[r2SCAN meta-GGA] Cu2ZnSiTe4 [I-4], temperature: 300: lattice contribution to the c-axis thermal conductivity at room temperature from Boltzmann transport theory at the r2SCAN level = 7.73 W m-1 K-1
[r2SCAN meta-GGA] Cd₂SiS₄ [#121]: lattice contribution to the c-axis thermal conductivity at room temperature from Boltzmann transport theory at the r2SCAN level = 5.42 W m-1 K-1
[r2SCAN meta-GGA] InGa₃O₆ [#146], temperature: 300: lattice contribution to the c-axis thermal conductivity at room temperature from Boltzmann transport theory at the r2SCAN level = 9.64 W m-1 K-1
[r2SCAN meta-GGA] Ca₂NdTaO₆ [#4], temperature: 300: lattice contribution to the c-axis thermal conductivity at room temperature from Boltzmann transport theory at the r2SCAN level = 2.16 W m-1 K-1
[r2SCAN meta-GGA] Ag₂BeSnTe₄ [#82], temperature: 300: lattice contribution to the c-axis thermal conductivity at room temperature from Boltzmann transport theory at the r2SCAN level = 1.67 W m-1 K-1
[r2SCAN meta-GGA] La2O2Se [P-3m1], temperature: 300: lattice contribution to the c-axis thermal conductivity at room temperature from Boltzmann transport theory at the r2SCAN level = 8.55 W m-1 K-1
[r2SCAN meta-GGA] CaPbTe₂ [#166], temperature: 300: lattice contribution to the c-axis thermal conductivity at room temperature from Boltzmann transport theory at the r2SCAN level = 1.40 W m-1 K-1
[r2SCAN meta-GGA] TmAgTe₂ [#156], temperature: 300: lattice contribution to the c-axis thermal conductivity at room temperature from Boltzmann transport theory at the r2SCAN level = 0.64 W m-1 K-1
[r2SCAN meta-GGA] ZnBe₃Se₄ [#121], temperature: 300: lattice contribution to the c-axis thermal conductivity at room temperature from Boltzmann transport theory at the r2SCAN level = 25.26 W m-1 K-1
[r2SCAN meta-GGA] Ti(CO₃)₂ [#205], temperature: 300: lattice contribution to the c-axis thermal conductivity at room temperature from Boltzmann transport theory at the r2SCAN level = 1.40 W m-1 K-1
[r2SCAN+rVV10] Cd5TeS4 [I-4], temperature: 300: lattice contribution to the c-axis thermal conductivity at room temperature from Boltzmann transport theory at the r2SCAN level = 4.13 W m-1 K-1
[r2SCAN meta-GGA] Mg₂Ge₂As₃P [#5]: lattice contribution to the c-axis thermal conductivity at room temperature from Boltzmann transport theory at the r2SCAN level = 13.56 W m-1 K-1
[r2SCAN meta-GGA] ScAlCO [#166], temperature: 300: lattice contribution to the c-axis thermal conductivity at room temperature from Boltzmann transport theory at the r2SCAN level = 17.07 W m-1 K-1
[r2SCAN meta-GGA] La₂ZrO₅ [#62], temperature: 300: lattice contribution to the c-axis thermal conductivity at room temperature from Boltzmann transport theory at the r2SCAN level = 3.60 W m-1 K-1
[r2SCAN meta-GGA] defect chalcopyrite HgGa₂Te₄ [#82], temperature: 300: lattice contribution to the c-axis thermal conductivity at room temperature from Boltzmann transport theory at the r2SCAN level = 1.88 W m-1 K-1
[r2SCAN meta-GGA] MgSnAsP [#9], temperature: 300: lattice contribution to the c-axis thermal conductivity at room temperature from Boltzmann transport theory at the r2SCAN level = 14.97 W m-1 K-1